{"formula": "monoclinic Ge3PbSi3Sn", "sg": "Pm, #6", "case": "-0.8% equibiaxial strain in (001)", "xc": "SevenNet-0 (machine-learned potential)", "strain energy [meV atom⁻¹]": 0.685, "average in-plane stress (tensile positive) [GPa]": -0.535}
{"formula": "tetragonal AlZr2", "sg": "I4/mcm, #140", "case": "uniaxial [100] strain of +3%", "xc": "MACE-MPA-0 (machine-learned potential)", "strain energy [meV atom⁻¹]": 0.016, "uniaxial normal stress (compression negative) [GPa]": 0.004}
{"formula": "orthorhombic BrCsF2", "sg": "Pnnm, #58", "case": "+1.5% equibiaxial strain in (010)", "xc": "PBEsol", "strain energy [meV atom⁻¹]": 0.581, "average in-plane stress (tensile positive) [GPa]": 0.224}
{"formula": "tetragonal Ru5Si4Ta", "sg": "P4/mmm, #123", "case": "+0.75% equibiaxial strain in (110)", "xc": "r²SCAN", "remark": "doubtful", "strain energy [meV atom⁻¹]": 1.838}
{"formula": "cubic AlH6NaSr", "sg": "F-43m, #216", "case": "shear strain of +4.5% between the [001] and [110] directions", "xc": "r²SCAN", "strain energy [meV atom⁻¹]": 1.873, "shear stress component [GPa]": 1.185}
{"formula": "rhombohedral BaI6K2Sn", "sg": "R3, #146", "case": "uniaxial [11-20] strain of +1.6%, laterally clamped", "xc": "r²SCAN", "strain energy [meV atom⁻¹]": 0.790, "uniaxial normal stress (compression negative) [GPa]": 0.321}
{"formula": "rhombohedral As3Ga4InP2", "sg": "R3m, #160", "case": "+2.4% equibiaxial strain in (0001)", "xc": "PBEsol", "strain energy [meV atom⁻¹]": 12.20, "average in-plane stress (tensile positive) [GPa]": 3.445}
{"formula": "tetragonal AgInO4Zn2", "sg": "I-42m, #121", "case": "uniaxial [110] strain of -3%", "xc": "r²SCAN", "strain energy [meV atom⁻¹]": 2.991, "uniaxial normal stress (compression negative) [GPa]": -2.321}